First-principles data

When the band of the skeletal bend at N bonded to two C and Mo (mixed with the skeletal bend at Mo bonded to three N and O; torsion of CH3 bonded to N; one mode per cell) at the reacting site before the step O-Mo(NMe2)3* → O-MoH(NMe2)2* + MeN=CH2 (earlier: Mo(NMe2)4 binds at O-H and loses NMe2 as HNMe2) on α-cristobalite SiO₂(101) surface with 4.9 single silanol groups per nm² (1.6 nm² cell) is calculated with r2SCAN+rVV10 (remark: not checked against measurements; less sure, as it couples to atoms that were held), the infrared intensity (per cell, field normal to the surface) is 3.2 km/mol.